An F atom (bonded to Si of the surface) of adsorbed atomic F on CH3-terminated amorphous SiO2 (4.1 Si-CH3 nm⁻²) (coverage 0.69 per nm²) was studied in HSE06 ΔSCF on r2SCAN+rVV10 geometries (remark: not checked against measurements; one small patch, and a learned potential made the glass; at best metastable, as a reacted form is lower), where its F 1s binding energy minus that of F bonded to H in gaseous HF equals -3.62 eV.

Al/W co-doped tetragonal HfO2 (P42/nmc) with 6.25% Al and 3.12% W on the cation sites (stress-free, one quasi-random Hf29Al2WO64 cell) was studied in HSE06 (remark: the same calculation in r2SCAN+rVV10 missed its lab check; the tetragonal cell is distorted, and is tetragonal only on average), where its mean static relative permittivity at constant strain equals 22.2, its lowest principal static κ at fixed strain equals 16.1, its intermediate principal clamped static permittivity ε^S equals 23.9 and its highest principal static relative permittivity at constant strain equals 26.5.

the Ta-for-Al substitution at the coincidence-type interphase boundary between (110)-oriented NiAl and (0001)-oriented Ru (one solute atom per 0.93 nm², matched at 8:15 surface cells, rotated by 30°, Ru strained by -0.2% and -2.2%) was studied in r2SCAN (remark: not checked against measurements; an idealized interface, with no sites tried inside the Ru; the conductor would break within itself first), where its E_seg^FS from substitutional bulk NiAl to the Ru fracture surface (negative = favorable) equals 1.77 eV.

Ru(EtCp)2 adsorbed on θ-TaN(0001), with a full layer of NH in the places of the next N (coverage 1.12 per nm², intact) was studied in r2SCAN+rVV10 (remark: not checked against measurements; an idealized termination), where its Ead (negative values indicate attraction to the surface) equals -1.05 eV.

wz-Zn0.67Mg0.33O alloyed with Se at an anion fraction of 4.17% (stress-free, one quasi-random Zn32Mg16O46Se2 cell) was studied in r2SCAN+rVV10 (remark: not checked against measurements), where its static dielectric constant perpendicular to c at fixed strain equals 7.59 and its εzz (static, z ∥ c) at constant strain equals 8.77.

Au_Si in 4H-SiC in P6_3mc (4H polytype, charge +1, spin 1, on the hexagonal site of Si, about Cs symmetry) was studied in HSE06 (remark: the ground state is unsure), where its combined contribution of all gold atoms to the net spin magnetisation equals 0.38 electrons, its combined contribution of all carbon atoms to the net spin magnetisation equals 1.46 electrons and its combined contribution of all silicon atoms to the net spin magnetisation equals 0.17 electrons.

An O atom (neighbours Zn at 1.85 Å (which has 3 O), Ga at 1.85 Å (4 O), Zn at 2.00 Å (4 O), Zn at 2.40 Å (4 O); 3.93 Å from the defect) at an O vacancy (charge +2; the missing O was bonded to 1 In and 3 Zn; nearest metals Zn at 2.2 Å, In at 2.3 Å, Zn at 2.3 Å, Zn at 2.9 Å and Zn at 3.7 Å) in amorphous In-Ga-Zn oxide (In:Ga:Zn = 5:1:6) was studied in LAK with a full core hole on r2SCAN geometries (remark: such values missed their lab check; a learned potential made the glass; includes a lasting rearrangement of the glass), where its O K-edge onset energy relative to that of the same atom in the defect-free cell equals 0.20 eV and its O K-edge absorption centroid shift relative to the same atom without the defect equals -0.21 eV.

Within PBEsol on HSE06 geometries, C on O's site next to La on Hf's site in monoclinic HfO2 in P21/c (charge 0, spin 1/2, on the O site with 4 Hf at a mean 2.20 Å, about C1 symmetry, nucleus: O with 3 Hf at 2.02 to 2.14 Å, 4.49 Å from the atom with the most spin) is found to have an isotropic part of the ¹⁷O hyperfine tensor of -11.5 MHz, an axial component of the ¹⁷O hyperfine tensor, (A∥ − A_iso)/2 of -2.82 MHz, a quadrupolar coupling constant χ of oxygen-17 of -0.87 MHz and a net unpaired spin inside the atomic Voronoi polyhedron of 0.018 electrons.

Interstitial O (3.2 Å into the electrode from the electrode's outer plane; nearest its centre are O at 0.0 Å, Ta at 2.0 Å and Ta at 2.0 Å) in a stack of metal-insulator-metal stack (amorphous HfO2, TaN(001) electrodes, O excess of 4.8 atoms/nm²) was studied in PBEsol on r2SCAN geometries (remark: atoms' shifts narrowly missed their lab check; one small model of the interface; the stack has a lower, rebuilt form; includes a wider rearrangement of the stack), where its defect-induced Ta 4f BE shift in the initial-state approximation (one atom, 3.6 Å from the defect center) equals -0.02 eV.

Within dielectric-dependent range-separated hybrid r2SCAN, Cl adatom on free-standing monolayer BiOCl (remark: such values missed their lab check) is found to have a transition level ε(0/-) measured from the VBM of 1.92 eV, a transition level ε(0/-) measured down from the CBM of 3.01 eV and an ε(0/-1) vs. vacuum of -6.89 eV.

An O atom (bonded to 2 Ga and 1 Zn; 2.16 Å from the defect) at interstitial H (charge -1; as a hydroxyl; nearest metals Ga at 2.5 Å, Ga at 2.7 Å, In at 2.7 Å, In at 2.7 Å and Zn at 2.8 Å) in amorphous 1:4:1 indium-gallium-zinc oxide was studied in HSE06 on r2SCAN geometries (remark: such values missed their lab check; a learned potential made the glass; metals trap two of the electrons, and in HSE06 such forms are almost never as stable as charge +1; includes a lasting rearrangement of the glass), where its ¹⁷O QCC (C_Q) equals 5.41 MHz.

Pt_Zr in m-ZrO2 (charge -1, spin 1/2, about C1 symmetry, nucleus: Zr with 7 O at 1.99 to 2.32 Å, 3.97 Å from the atom with the most spin) was studied in r2SCAN on HSE06 geometries (remark: hardly checked against measurements for such a metal; this charge is never the stable one; the isotropic part is numerically unsure by about 3 MHz; the isotropic part lacks core polarization; in a test radical the isotropic part was over 25% off the all-electron value), where its isotropic hyperfine parameter a for zirconium-91 equals -3.20 MHz.